DFT results

crystal  space group  functional  volume per atom [Å³ per atom]
ScTaGa  P4/nmm, no. 129  GGA-PBEsol  18.9